formula & space group & theory & electron band mass [m0] \\
\hline
Ba2Zn3CdO6 & C2 & r²SCAN & 0.31 \\
As$_2$B$_5$Sb$_3$ & Imm2, orthorhombic & r²SCAN & 0.29 \\